* monoclinic Zn3SSeTe (0 1 0) [Cm], film thickness 6.1 Å: HSE06@PBE calculated E_g 2.9 eV
* monoclinic Sn4Cu3Au (0 1 0) [C2/m], film thickness 4.2 Å: PBEsol E_surf 0.9 J/m^2
* trigonal Mg4H2O5 [P-3m1], neutral O monovacancy (site 3 of 3), cell size N_atoms = 44: LAK calculated gap between the highest occupied and lowest unoccupied levels 2.513 eV
* InTe [P63/mmc], sheet, 3 layers: PBE+D3 VBM depth below vacuum 4.8 eV